Simulation summary

According to DFT-r2SCAN, an O atom (bonded to 1 In and 3 Zn at 1.96 to 2.16 Å) in amorphous In-Zn oxide (In:Zn = 1:2) (defect-free, quenched sample 5) (remark: such values missed their lab check; a learned potential made the glass) has a ¹⁷O quadrupolar coupling constant C_Q of 0.74 MHz and an asymmetry parameter of the nuclear quadrupole interaction of 0.38.